First-principles data

Compound & Space group & Case & Method & Result & experimental value \\
\hline
Sr₃Pb₃Bi₆Te₁₆ & R3̄m & - & r²SCAN+rVV10 & ρ 7.04 g/cm³; formation energy ΔEcp relative to the most competing phases 78 meV per atom; cohesive energy Ec 3.13 eV atom⁻¹; Fermi-level density of states 0.51 per eV per atom & - \\
titanium trialuminide (TiAl₃) & I4/mmm & - & r2SCAN & ρ 3.43 g/cm³; formation energy ΔEcp relative to the most competing phases -68 meV per atom; cohesive energy Ec 4.30 eV atom⁻¹; Fermi-level density of states 0.31 per eV per atom & TiAl3 (D0_22, I4/mmm): density 3.369 g/cm³ \\
H3P7O9 & P1 & - & r2SCAN & ρ 1.62 g/cm³; cohesive energy Ec 4.40 eV atom⁻¹ & - \\
V₃W₁₁Mo₂SnAs & I4mm & - & r2SCAN & ρ 14.75 g/cm³; cohesive energy Ec 6.65 eV atom⁻¹; Fermi-level density of states 0.482 per eV per atom & - \\
Ce₆RuTe₂ & P6̄2m & - & r²SCAN+rVV10 & ρ 7.93 g/cm³; formation energy ΔEcp relative to the most competing phases 61 meV per atom; cohesive energy Ec 4.99 eV atom⁻¹; Fermi-level density of states 1.35 per eV per atom & - \\
Y₅Ni₂IF & I4/mcm & - & r2SCAN & ρ 5.59 g/cm³; formation energy ΔEcp relative to the most competing phases 146 meV per atom; cohesive energy Ec 4.51 eV atom⁻¹; Fermi-level density of states 0.64 per eV per atom & - \\
CsTiTa2S6 & P63/mcm & - & r2SCAN & ρ 4.57 g/cm³; formation energy ΔEcp relative to the most competing phases 62 meV per atom; cohesive energy Ec 5.31 eV atom⁻¹; Fermi-level density of states 0.53 per eV per atom & - \\
TlAlS2 & C2/c & - & r2SCAN & ρ 4.89 g/cm³; formation energy ΔEcp relative to the most competing phases -50 meV per atom; cohesive energy Ec 3.95 eV atom⁻¹ & - \\
CsBa₃(CN₂)(N₃)F₄ & P4̄2m & - & r²SCAN+rVV10 & ρ 4.43 g/cm³; formation energy ΔEcp relative to the most competing phases 18 meV per atom; cohesive energy Ec 5.20 eV atom⁻¹ & - \\
zinc selenite (ZnSeO₃) & Pbca & - & r2SCAN & ρ 4.73 g/cm³; formation energy ΔEcp relative to the most competing phases -49 meV per atom; cohesive energy Ec 3.70 eV atom⁻¹ & ZnSeO3 (orthorhombic): density 4.75 g/cm³ (calculated from X-ray cell) \\
La2ReH6 & Fm-3m & - & r2SCAN & ρ 7.20 g/cm³; formation energy ΔEcp relative to the most competing phases 49 meV per atom; cohesive energy Ec 3.83 eV atom⁻¹; Fermi-level density of states 0.49 per eV per atom & - \\
Sc₄Pt₁₂Be & Im3̄m & - & r2SCAN & ρ 15.95 g/cm³; formation energy ΔEcp relative to the most competing phases 3 meV per atom; cohesive energy Ec 6.27 eV atom⁻¹; Fermi-level density of states 0.47 per eV per atom & - \\
La₆SnTe₇ & P1̄ & - & r²SCAN+rVV10 & ρ 5.57 g/cm³; formation energy ΔEcp relative to the most competing phases 98 meV per atom; cohesive energy Ec 5.00 eV atom⁻¹ & - \\
gamma-diindium triselenide & - & - & r²SCAN+rVV10 & ρ 5.35 g/cm³; formation energy ΔEcp relative to the most competing phases -21 meV per atom; cohesive energy Ec 3.34 eV atom⁻¹ & In2Se3 (hexagonal): density 5.8 g/cm³ (298 K); In2Se3 (phase not stated): cohesive energy 3.05 eV per atom (heats of formation) \\
Cs₄AuI₃ & P4/mmm & - & r²SCAN+rVV10 & ρ 5.14 g/cm³; formation energy ΔEcp relative to the most competing phases 16 meV per atom; cohesive energy Ec 2.81 eV atom⁻¹ & - \\
Si₄B₂O₁₁ & C2/m & - & r²SCAN+rVV10 & ρ 1.59 g/cm³; formation energy ΔEcp relative to the most competing phases 97 meV per atom; cohesive energy Ec 6.54 eV atom⁻¹ & - \\
CsZr5N6 & P-3m1 & - & r²SCAN+rVV10 & ρ 6.80 g/cm³; formation energy ΔEcp relative to the most competing phases 22 meV per atom; cohesive energy Ec 6.71 eV atom⁻¹; Fermi-level density of states 0.24 per eV per atom & - \\
La₇YZr₆N₁₄ & R3̄ & - & r2SCAN & ρ 7.20 g/cm³; formation energy ΔEcp relative to the most competing phases 10 meV per atom; cohesive energy Ec 6.49 eV atom⁻¹; Fermi-level density of states 0.26 per eV per atom & - \\
La₃CuO & Cmcm & - & r2SCAN & ρ 6.77 g/cm³; formation energy ΔEcp relative to the most competing phases 52 meV per atom; cohesive energy Ec 4.95 eV atom⁻¹; Fermi-level density of states 0.83 per eV per atom & - \\
Hf₄TiPo₂ & I4/mmm & - & r²SCAN+D4 & ρ 11.21 g/cm³; Fermi-level density of states 0.464 per eV per atom & - \\
Ge3Se4 & C2/m & - & r²SCAN+rVV10 & ρ 5.60 g/cm³; formation energy ΔEcp relative to the most competing phases 107 meV per atom; cohesive energy Ec 3.45 eV atom⁻¹; Fermi-level density of states 0.32 per eV per atom & - \\
W₂₆C₂₇H & Amm2 & spin polarisation off & r2SCAN & ρ 15.04 g/cm³; cohesive energy Ec 7.77 eV atom⁻¹; Fermi-level density of states 0.215 per eV per atom & - \\
Y₇AlW₈O₃₂ & Fmm2 & - & r²SCAN+U & ρ 7.33 g/cm³; formation energy ΔEcp relative to the most competing phases 79 meV per atom & - \\
LaRhGe & P4/nmm & - & r2SCAN & ρ 7.90 g/cm³; cohesive energy Ec 5.35 eV atom⁻¹; Fermi-level density of states 0.519 per eV per atom & - \\